Simulation summary

Formula & Symmetry & Method & Specific surface energy [J/m²] \\
\hline
Sr₂ZnSi₃(111) slab & #69 & DFT-r2SCAN & 0.71 \\
rubidium trimolybdate(100) slab & #15 & DFT-r2SCAN & 0.20 \\